Crystal	Space group	System	Method	Formation energy per atom [eV/atom]
Ti₄Mn₃Fe	#139	I4/mmm order with 42% unlike pairs	MACE-MPA-0 (machine-learned potential)	-0.34